Computed values

Calculations on CH2CCHCCH2* → CH2CCHCCH* + H* on the Al-terminated θ-CuAl2(001) surface with r2SCAN+rVV10//rev-vdW-DF2 (remark: the same calculation in rev-vdW-DF2 missed its lab check) yield an intrinsic activation energy of the surface step, from the adsorbed reactant of 1.20 eV.
Calculations on the reaction O-H* + MoCl5 → O-MoCl4* + HCl at a full inhibitor layer of (dimethylamino)trimethylsilane (bound by SiMe3(NMe2) + H* → SiC3H9* + C2H7N; 2.8 per nm²), less one molecule per cell, on amorphous SiO2 with 4.1 OH/nm² (1.45 nm² surface unit cell, gas-phase pressure of 10 Pa) with transition-state theory on rev-vdW-DF2//r2SCAN+rVV10 (remark: not checked against measurements; one patch of a glass that a learned potential made; the slab has a lower form; with estimated vibrations) yield a log10 of the net rate per site in s⁻¹ at 250 °C, ignoring competing reactions of -4.3, a log10 of the net rate per site in s⁻¹ at 400 °C, ignoring competing reactions of -3.5 and a log10 of the net rate per site in s⁻¹ at 550 °C, ignoring competing reactions of -3.0.
With HISS, we obtain for the In_Ga–V_N pair in hexagonal GaN (N↑ − N↓ equivalent to 0 μB at q = +3 and 1 μB at q = +2) a configuration-coordinate difference ΔQ between the q = +3 and q = +2 equilibrium geometries of 4.63 amu^½ Å and a maximum ionic displacement between the +3 and +2 charge states of 0.35 Å.
With transition-state theory on HSE06-D3(BJ)//r2SCAN+rVV10, we obtain for the reaction N-H* + HfI4 → N-HfI3* + HI on amorphous Si3N4 with 4.3 NH2 and 4.3 NH per nm² (1.16 nm² cell, gas at 10 Pa) (remark: r2SCAN+rVV10 missed its lab check on sticking probabilities; includes a surface proton's move; its edge-sharing tetrahedra may be unusually reactive; one patch of a glass that a learned potential made; the slab has a lower form) an Arrhenius activation energy referenced to the adsorbed state at 250 °C of 1.07 eV and a log k (base 10, k in s⁻¹) for the surface reaction from the adsorbed state at 250 °C of 1.4.
With HSE06, we obtain for N on Ge's site in diamond-cubic Ge (space group Fd-3m) (net spin 1 μB at charge 0 and 0 μB at charge -1, in a metastable form at charge 0) a configuration-coordinate difference ΔQ between the q = 0 and q = -1 equilibrium geometries of 3.58 amu^½ Å and a maximum ionic displacement between the 0 and -1 charge states of 0.43 Å.
With ωB97M-V//ωB97X-D3(BJ), we obtain for the gas-phase ion-pair formation e⁻ + Ta(vinyl)F4 → Ta(vinyl)F3⁺ + F⁻ + e⁻ (remark: not checked against measurements) an E_th (thermochemical, 0 K) of 9.65 eV.
With HSE06 ΔSCF on r2SCAN+rVV10 geometries, we obtain for a Ti atom (bonded to 2 Cl and 10 C) of gaseous dichlorobis(cyclopentadienyl)titanium (TiCp2Cl2) (isolated gas-phase molecule) (remark: its calibration, in a metal, may not carry over; less sure for a transition metal in a compound) a Ti 2p3/2 core ionization energy (vacuum-level reference, calibrated using one measured peak) of 462.19 eV.
Calculations on a C atom (in C2H6Al; bonded to 3 H and Al) of reacted AlMe3 (split into C2H6Al (on O and Zn) and CH3 (on In)) on bare non-crystalline InGaZnO4 (coverage 0.86 × 10¹⁴ cm⁻²) with HSE06 ΔSCF on r2SCAN+rVV10 geometries (remark: not checked against measurements; one small patch, and a learned potential made the glass; other products may be lower) yield a C 1s XPS chemical shift vs. gas-phase Al(CH3)3 (its C bonded to 3 H and Al) of -0.33 eV.
Calculations on an O atom (bonded to 1 In, 1 Ga and 1 Zn at 1.85 to 2.12 Å) in a-InGaZnO (In:Ga:Zn = 1:3:6) (quenched structure 3, no defects) with HSE06 on r2SCAN geometries (remark: such values missed their lab check; a learned potential made the glass) yield a C_Q(¹⁷O) of 5.91 MHz.
Calculations on In on Ta's site in amorphous Ta50Si20N30 (mean over sites) with r2SCAN (remark: not checked against measurements; a learned potential made the glass; some hops differ from the host atom's; sites were chosen for an easy hop of the host's atom) yield an E_b(solute–V_Ta), neighbouring pair, positive for attraction of 0.69 eV.
Calculations on the (33-61) twinning boundary in the WC-type phase of WC with r2SCAN (remark: not checked against measurements) yield a work of separation of 4.20 J/m².
Calculations on GaAs (space group F-43m) doped with 6.9×10²⁰ cm⁻³ Mg occupying 3.12% of the Ga sublattice (neutral dopants on a regular lattice, r2SCAN cell of the dopant-free crystal, SOC off) with HSE06 on r2SCAN geometries (remark: not checked against measurements) yield a zone-folding-corrected Fermi velocity ratio v_F(doped)/v_F(undoped band) of 0.97, a Fermi-surface spectral weight of the unfolded band of 95 %, a fraction of the band's weight on magnesium at the Fermi surface of 0.6 % and a Fermi-surface band character from the original atom on the dopant site, before substitution of 0.9 %.
With vdW-DF2, we obtain for atomic O adsorbed on bare tetragonal W2N(001), of the β-Mo2N type (coverage of 0.68 × 10¹⁴ cm⁻²) (remark: the surface is metastable, as it has a lower form) a shortest bond from adsorbate O to surface W of 1.74 Å.
Calculations on the gas-phase dissociative ionization e⁻ + Al(C5Me5) → Al⁺ + C5Me5 + 2 e⁻ with PBE0-D3(BJ)//ωB97X-D3(BJ) (remark: not checked against measurements) yield an E_th (thermochemical, 0 K) of 9.82 eV.
With HSE06 on r2SCAN+rVV10 geometries, we obtain for antipolar orthorhombic (Pbca) Hf0.5Zr0.5O2 with Ga on 6.25% of the cation sites and compensating vacancies on 1.56% of the O sites (clamped to the polar phase's (001) plane at +1% biaxial strain, in its own lowest orientation, one quasi-random Hf15Zr15Ga2O63 cell) (remark: not checked against measurements) a ΔE relative to the polar Pca2_1 film of 6.5 meV per formula unit.
Calculations on SiO on Al-terminated Al3Ti(110) with RPBE//rev-vdW-DF2 (remark: the same calculation in rev-vdW-DF2 missed its lab check; some starts fell apart, so it may be short-lived) yield a ΔE_ads (negative for stable adsorption) of -1.88 eV and an energy of formation from H2O(g), SiH4(g) and H2(g) of -0.53 eV.
With transition-state theory on r2SCAN+rVV10, we obtain for a single Ir adatom at a B step (with a triangular microfacet), with Ag in every second site of its edge, of Ir(111) (remark: this method missed its lab check on barriers; the adatom is metastable, as it's lower once it enters or rearranges the surface; the added element's arrangement is assumed) a k_terrace per path for hopping (T = 25 °C) of 8500 s⁻¹, a k_terrace per path for hopping (T = 100 °C) of 430000 s⁻¹, a k_terrace per path for hopping (T = 250 °C) of 3.7e+07 s⁻¹ and a k_terrace per path for hopping (T = 400 °C) of 4.4e+08 s⁻¹.
Calculations on an ordered monolayer of the carboxylic acid C13H26O2 (R-COOH → RCOO* + ½ H2, R = dodecyl) on bare (0001)-oriented cobalt surface (grafting density 3.81 molecules/nm², 1 per simulation cell) with BEEF-vdW on rev-vdW-DF2 geometries (remark: not checked against measurements) yield a SAM formation energy per molecule vs the unfunctionalized surface and gas-phase precursor (negative if exothermic) of -1.61 eV and a substrate workfunction (WF) before SAM deposition of 5.14 eV.
Calculations on one Sn atom on free-standing pristine monolayer 1H-WS2 with RPBE on r2SCAN+rVV10 geometries (remark: not checked against measurements; assumes that the spin changes freely) yield an E_b for penetration through the sheet, from the landing site of 7.71 eV.
With r2SCAN+rVV10, we obtain for the reaction I* + H* → HI(g) (recombinative desorption) at neighbouring atoms of two dimers in one row (Si-I and Si-H) on otherwise unpassivated Si(001)-(2×1) (slab model with a 2.36 nm² lateral cell) (remark: a bare dimer is flat rather than buckled in some state; the reference surface relaxed to a lower form) a ZPE(separated products) − ZPE(initial state) of -0.10 eV.
Calculations on Cl at the Σ19 (116)[1-10] symmetric tilt grain boundary in bcc Mo (one solute atom per 0.61 nm²) with PBEsol (remark: the same calculation in r2SCAN missed its lab check) yield a segregation energy at the preferred site with respect to the substitutional position in bulk Mo (negative = exothermic) of -2.92 eV.
With r2SCAN+rVV10, we obtain for HfO2 (polar orthorhombic, No. 29) doped with Al and Ta on 6.25% and 6.25% of the cation sites respectively ((001)-oriented film at 0% biaxial strain, single Hf28Al2Ta2O64 special quasirandom structure) a unit-cell volume per cation site of 32.71 Å³, an average polar distortion amplitude per anion, measured from the fluorite positions of 0.257 Å and an in-plane film stress, averaged over the two in-plane directions (tensile > 0) of 0.0 GPa.
With ωB97M-V/SMD//B3LYP-D4, we obtain for rupture of the Mo–O bond of MoO2(OH)-OMoO2OH (a molecular model of MoO3) on attack by acetic acid in water (3 additional explicit waters, etchant concentration 1 mol/L, via initial coordination of the entering group to the metal) (remark: this method missed its lab check; rough, as its top isn't a saddle; B3LYP-D4 and ωB97M-V disagree, so the saddle may be misplaced; the metal has fewer neighbors than in many solids, so may react far more easily than its film; the metal may hold too few waters; ωB97M-V's barriers on metals are below measured ones; forms with a further bridge, which can be much lower, were left out) a contribution of the gas-phase electronic energy to Δ‡G at T = 25 °C of 62.9 kJ mol⁻¹, a continuum solvation component of the Gibbs free energy barrier at 25 °C of 12.5 kJ mol⁻¹, a ZPE part of the Gibbs barrier (25 °C) of -5.6 kJ mol⁻¹, a thermal correction to ΔH‡ at 25 °C (ZPE not included) of -1.5 kJ mol⁻¹ and a ΔG‡ − ΔH‡ at 25 °C (entropic term, −TΔS‡) of -1.0 kJ mol⁻¹.
With LAK on r2SCAN geometries, we obtain for an O atom (bonded to 3 In and 1 Zn at 2.11 to 2.19 Å) in a-InGaZnO (In:Ga:Zn = 4:1:1) (quenched structure 3, no defects) (remark: such values missed their lab check; a learned potential made the glass) a C_Q(¹⁷O) of 0.98 MHz.